Compound & Symmetry & Case & Theory & Remark & Result \\
\hline
lone W adatom on the bare (001) facet of tetragonal W2N (isotypic with β-Mo2N) & - & unreacted with the surface & RPBE & the same calculation in r2SCAN+rVV10 missed its lab check; rests on an intact structure that is metastable against reacting with the surface; the surface is metastable, as it has a lower form & atomic binding energy to the surface, referenced to the atom in vacuum (positive if bound) 5.16 eV \\
the reaction C2H6* → 2 CH3* on Cu(111) & - & - & RPBE//rev-vdW-DF2 & - & ETS relative to the gas-phase reactant 3.32 eV \\
amorphous InZnO_x (In/Zn = 5/1) & - & O atom (bonded to 3 In and 1 Zn; 3.04 Å from the defect) at an O vacancy (charge +2; the missing O was bonded to 1 In and 2 Zn; nearest metals In at 2.4 Å, Zn at 2.4 Å, Zn at 2.7 Å, In at 3.6 Å and In at 3.7 Å) & LAK on r2SCAN geometries & such values missed their lab check; a learned potential made the glass & ¹⁷O quadrupole coupling C_Q (eQV_zz/h) -1.88 MHz \\
amorphous multicomponent oxide with In, Ga and Zn cations in a mole ratio of 1:1:2 & - & Zn atom (neighbours O at 1.99, 2.03, 2.05 and 2.07 Å; H at 1.71 Å; nearest metal Zn at 2.91 Å; 1.71 Å from the defect) at interstitial H (charge 0; as H on metal; nearest metals Zn at 1.7 Å, Zn at 1.7 Å, Ga at 2.7 Å, Zn at 3.1 Å and In at 3.2 Å) & HSE06 on r2SCAN geometries & a learned potential made the glass; the structure isn't a minimum in HSE06; this form is never the stable one in HSE06 & integrated s spin density within the atom's PAW sphere -0.007 electrons; l = 1 projected spin population in the atom's PAW augmentation sphere 0.006 electrons; nd↑ − nd↓ in the atom's PAW sphere 0.056 electrons \\
solid Ti(C18H24N2)(NMe2)2 (C18H24N2 has SMILES CC1(C)CC(C)(C)CC(c2ccc[n-]2)(c2ccc[n-]2)C1) & - & molecular crystal, space group P21/c, Z = 4 in the primitive cell & r2SCAN-D4//rev-vdW-DF2 & the same calculation in rev-vdW-DF2 missed its lab check on differences between like compounds & static sublimation energy without vibrational contributions 130.7 kJ mol⁻¹; ΔH_sub(298 K) estimated as ΔE_static − 2RT 125.8 kJ mol⁻¹; D4 dispersion correction to the static sublimation energy 87.5 kJ mol⁻¹ \\
cyclo[CH(SiH)CHCHCHCH] adsorbed on δ-phase Ni2Si(100) with Ni termination (axes b < a < c) & - & - & r2SCAN+rVV10//rev-vdW-DF2 & the same calculation in rev-vdW-DF2 missed its lab check & formation energy w.r.t. SiH4(g) + CH4(g) + H2(g) 3.83 eV \\
layered hexagonal AlN doped with 8.33 cat% La, held flat & - & wz (0001) in-plane lattice, ε∥ = 0%, 1 SQS, Al44La4N48 & r2SCAN+rVV10 & not checked against measurements & unit-cell edge length a 3.179 Å; c-axis length 4.756 Å \\
4H-carborundum & - & complex formed by the F interstitial and the F interstitial (F_i–F_i), 4H polytype, charge 0, atom: Si with 2 F at 1.67 to 1.86 Å and 3 C at 1.86 to 1.91 Å, 1.7 Å from the defect & PBEsol ΔSCF on r2SCAN geometries & such values missed their lab check; the frozen core may make Si's shifts 10 to 20% too large & ΔEB(Si 2p) relative to the same site in the perfect lattice 1.07 eV; Si 2p core-level binding energy shift relative to the average over Si sites in the perfect crystal 1.09 eV \\
isolated neutral Cr–Re diatomic system & - & lowest electronic state found, relative to the separated-atom limit & scalar-relativistic Hartree-Fock & not checked against measurements; lacks spin-orbit coupling, which matters here & pair potential V(r) at r = 1.6 Å 10.69 eV; pair potential V(r) at r = 1.8 Å 5.594 eV; pair potential V(r) at r = 2 Å 3.040 eV \\
CH2 adsorbed on Ir(111) precovered with 7.8 CH per nm² & - & 1.03 nm² cell & optB88-vdW//rev-vdW-DF2 & the same calculation in rev-vdW-DF2 missed its lab check on clean surfaces & reaction energy of formation from gaseous CH4 and gaseous H2 0.98 eV \\
amorphous HfO2 with 6.7 OH per nm² & - & reaction [C5H9O2]* + Hf(NMe2)4 → NMe2* + [C5H9O2]Hf(NMe2)3* (Hf(NMe2)4 = tetrakis(dimethylamido)hafnium) at a full inhibitor layer of pivalic acid (bound by tBuCOOH + OH* → C5H9O2* + H2O; 3.3 per nm²), 1.19 nm² cell, gas at 10 Pa & transition-state theory on r2SCAN+rVV10 & not checked against measurements; a higher saddle may lie on the way; an unconfirmed saddle; one patch of a glass that a learned potential made; with estimated vibrations & Arrhenius parameter Ea for the rate constant from the adsorbed state at 250 °C 1.91 eV; base-10 logarithm of the Arrhenius A factor for reaction from the adsorbed precursor state in s⁻¹ at 250 °C 7.5; common logarithm of the forward reaction rate coefficient (per second, from the adsorbed state) at 250 °C -10.9; log10(r_fwd / s⁻¹) per site at 250 °C, reverse reaction neglected -20.8 \\
β-Si3N4 (0001) with surface densities of 6.0 nm⁻² for NH2 and 6.0 nm⁻² for NH & - & C atom (in CH3; bonded to 3 H, and to N of the surface) of reacted CH2 (turned into CH3 (with H from the slab, on N)), surface coverage 0.67 nm⁻² & PBEsol ΔSCF on r2SCAN+rVV10 geometries & its lab check passed, but had no case like this; other products may be lower & C 1s XPS peak position on a binding-energy scale zeroed at the adsorbate-free surface's vacuum level and calibrated with one measured line 289.80 eV \\
MoOCl4 adsorbed on Mo(110)-(2×1)-O with 0.5 ML O in threefold hollows & - & molecularly adsorbed at 0.89 per nm² & r2SCAN+rVV10 & partly dissociated, with a bond stretched by over 18%; at best metastable, as a reacted form is lower in r2SCAN+rVV10 & sum of the net atomic Bader charges over the adsorbate -1.13 e; work function shift upon adsorption 0.80 eV; unsigned net spin moment of the adsorbate by Hirshfeld population analysis 1.86 μ_B \\
hexagonal ZrRhSn & No. 189 & r2SCAN-optimized geometry & HSE06 hybrid DFT & - & vF (Fermi-surface average) 6.09 ×10⁵ m/s \\
amorphous-phase InGaZnO4 & - & O atom (bonded to 1 In, 1 Ga and 1 Zn; 2.93 Å from the defect) at an O vacancy (charge +2; the missing O was bonded to 1 In, 2 Ga and 1 Zn; nearest metals Ga at 2.3 Å, In at 2.4 Å, Ga at 2.5 Å, Ga at 2.8 Å and Zn at 2.9 Å) & HSE06 on r2SCAN geometries & such values missed their lab check; a learned potential made the glass & ¹⁷O quadrupole coupling C_Q (eQV_zz/h) 4.69 MHz \\
amorphous HfO2 between TaN(001) electrodes & - & O atom (bonded to 3 Hf at 2.07 to 2.21 Å; 4.2 Å into the amorphous HfO2 from the electrode's outer plane) in a stack & r2SCAN ΔSCF & atoms' shifts narrowly missed their lab check; one small model of the interface; the shift's zero is unsure by a few tenths of an eV & core-level shift (CLS) of O 1s from its mean binding energy in amorphous HfO2 between 3 and 5.5 Å from the metal 0.07 eV \\
B-doped wurtzite Al0.75Sc0.25N with B on 2.08% of cation sites & - & stress-free, single Al35Sc12BN48 special quasirandom structure, collective polarization reversal through the hexagonal-BN-like intermediate & r2SCAN+rVV10 & this method missed its lab check; real films switch at far lower fields & Ec (intrinsic, max. path slope, forward) 17.5 MV/cm; intrinsic coercive field for backward switching, from the steepest slope of the energy path 17.2 MV/cm \\
amorphous multicomponent oxide with In, Ga and Zn cations in a mole ratio of 4:2:3 & - & O atom (neighbours Ga at 1.79 Å (which has 4 O), Zn at 2.03 Å (4 O), In at 2.06 Å (5 O); 2.32 Å from the defect) at an O vacancy (charge +2; the missing O was bonded to 2 In, 1 Ga and 1 Zn; nearest metals Ga at 2.1 Å, In at 2.4 Å, In at 2.5 Å, Zn at 2.7 Å and In at 3.0 Å) & r2SCAN ΔSCF & not checked against measurements; a learned potential made the glass; without the cell's charged background, about 0.2 eV higher per unit of positive charge & O 1s binding energy relative to the average for oxygen in the defect-free film 0.38 eV \\
S⁻ production by DEA to gas-phase VS2 with VS as the neutral fragment & - & - & r2SCAN-D4//ωB97X-D3(BJ) & not checked against measurements & thermodynamic threshold (T = 0 K) 2.16 eV \\
gaseous TiBr4 & - & name: titanium tetrabromide & ωB97M-V//ωB97X-D3(BJ) & - & contribution of titanium 3d atomic orbitals to the molecular orbital holding the excess electron in the relaxed anion 73 %; contribution of bromine 4p atomic orbitals to the molecular orbital holding the excess electron in the relaxed anion 20 %; contribution from outside the free atoms' occupied shells to the extra electron's orbital in the optimised anion 7 %; √⟨r²⟩ of the excess-electron orbital at the anion's equilibrium structure 1.4 Å \\
PH3/CoSi2(110) with mixed Co/Si termination & - & - & rev-vdW-DF2 & this method missed its lab check & adsorption energy (negative values indicate binding) -1.38 eV \\
orthorhombic rhodium monosilicide (RhSi) & No. 62 & (100) slab, outer planes as cut: Rh2/Si/Si/Rh2 at depths of 0.0/1.0/1.8/2.8 Å, axes: 5.6 × 3.1 × 6.4 Å & r2SCAN+rVV10//rev-vdW-DF2 & not checked against measurements & E_vac − EF 4.46 eV \\
gas-phase protolysis MoCp(CO)2(NO) + CH3OH → Mo(CH3O)(CO)2(NO) + CpH & - & - & ωB97X-D3(BJ) & - & H-C distance (new bond, second product) 1.11 Å; Mayer bond order (MBO) of the newly formed H–C bond in the second product 0.92 \\
polar orthorhombic (Pca21) HfO2 with Si on 3.12% of the cation sites and uncompensated vacancies on 1.56% of the O sites & - & stress-free, one quasi-random Hf31SiO63 cell, uniform polarization reversal with oxygen crossing the cation planes, through Pbcm & r2SCAN+rVV10 & this method missed its lab check; real films switch at far lower fields & Ec (intrinsic, max. path slope, forward) 18.3 MV/cm; intrinsic coercive field for backward switching, from the steepest slope of the energy path 20.2 MV/cm \\
amorphous-phase In2O3 & - & In atom (bonded to 4 O; to 5 O without the defect; 2.37 Å from the defect) at an O vacancy holding one H (charge +1; as H on metal; the missing O was bonded to 4 In; nearest metals In at 2.0 Å, In at 2.1 Å, In at 2.4 Å, In at 2.4 Å and In at 3.7 Å) & LAK on r2SCAN geometries & such values missed their lab check, which had only other elements; a learned potential made the glass; the sign means little, as η is near 1 & C_Q(¹¹⁵In) 223 MHz \\
Al-doped antipolar orthorhombic Pbca ZrO2 with 18.8% Al on the cation sites and 4.69% charge-compensating O vacancies on the O sites & - & zero external stress, random alloy modelled by one Zr26Al6O61 SQS & DFT-LDA & not checked against measurements; the polar phase is strongly distorted & ΔE vs. Pca2_1 -14.0 meV per formula unit \\
Si(100)-(2×1) with 0.5 ML NH2 and 0.5 ML H (one of each on every dimer, NH2 all on one side of the row) & - & loss peak (mostly the antisymmetric N-H stretch of NH2 bonded to Si) in the infrared difference spectrum (after less before, reacting groups only, field normal to the surface, 20 cm-1 line width) of the step N-H* + HfCl4 → N-HfCl3* + HCl, 1.2 nm² per periodic cell & r2SCAN+rVV10 & not checked against measurements; this method's intensities are noisy on Si and Ge, and weak ones by twofold or more; the product may have lower forms & IR band strength lost per cell, taken as that of one line with the same peak amplitude 2.4 km/mol \\
bare Co(0001) & - & reaction Ru(EtCp)2 → C14H17Ru* + H* (by C-H scission; Ru(EtCp)2 = bis(ethylcyclopentadienyl)ruthenium) at a full inhibitor layer of aniline (bound by aniline → C6H6N* + ½ H2; 2.0 per nm²), less one molecule per cell,, 1.47 nm² cell & optB88-vdW//r2SCAN+rVV10 & not checked against measurements & E(adsorbed products) − E(separated reactants) -1.42 eV \\
NaCl-type AlN with 16.7% Mg and 16.7% Ti substitution on the cation sublattice & - & zero external stress, random alloy modelled by one Al32Mg8Ti8N48 SQS & HSE06 on r2SCAN+rVV10 geometries & this method missed its lab check & computed band gap (counting any defect levels) 2.10 eV \\
oxidative attack of Br2 on the Ge–Si bond of the Ge(SiH3)(OH)2–SiH3 cluster model of SiGe in water & - & oxidation in a single elementary step, 1 molar etchant, 3 more waters included explicitly & ωB97M-V/SMD//B3LYP-D4 & this method missed its lab check & reactant-complex free energy at 25 °C, referenced to the free reactants 24.2 kJ mol⁻¹; relative free energy of the TS (Ge-Si and Br-Br cleavage with Ge-Br and Si-Br formation, separated reactants = 0, 25 °C) 89.2 kJ mol⁻¹; G_rel of the product complex (25 °C, reference: infinitely separated reactants) -286.0 kJ mol⁻¹ \\
bare Ru(0001) substrate & - & ordered monolayer of the sulfonic acid C8H18O3S (R-SO3H → RSO3* + ½ H2, R = octyl), Γ = 4.54 molecules nm⁻², 2/cell & rev-vdW-DF2 & - & number of gauche dihedrals in the tail chains 0 per cell; mean count of surface attachment bonds 3 per molecule; average length of the bonds between the molecule's oxygen and surface ruthenium 2.21 Å \\
gas-phase dissociative ionization e⁻ + Si(NEt2) → Si + NEt2⁺ (rearranged) + 2 e⁻ & - & - & ωB97M-V//ωB97X-D3(BJ) & not checked against measurements & thermodynamic threshold (T = 0 K) 8.97 eV \\